Computed values

1. HfZr₂Nb₂N₅ (space group Immm, No. 71), +1% isotropic strain within the (001) plane: PBEsol average DOS within approximately ±0.2 eV of the Fermi level 0.403 states/eV per atom, strain energy per atom 3.101 meV atom⁻¹, average in-plane stress (tensile positive) 4.796 GPa
2. MoReS₃Se, 2D sheet: PBE average DOS within approximately ±0.2 eV of the Fermi level 0.469 states/eV per atom